r²SCAN+SOC run on Ti2MoGa2 (101) surface (No. 127), 12.1 Å thick finished: density of states N(E) averaged over approximately EF ± 0.2 eV = 0.643 states/eV per atom